We ran LAK on r2SCAN geometries on an O atom (bonded to 1 In and 2 Zn; to 2 In and 2 Zn without the defect; 2.67 Å from the defect) at interstitial H (charge -1; as H on metal; nearest metals Zn at 1.8 Å, In at 1.8 Å, In at 2.6 Å, In at 3.2 Å and Ga at 3.3 Å) in non-crystalline InGaZnO$_{4}$ (remark: such values missed their lab check; a learned potential made the glass; usually not the lowest form at this charge; includes a lasting rearrangement of the glass) and found that its ¹⁷O NMR quadrupolar coupling parameter C_Q is 3.95 MHz.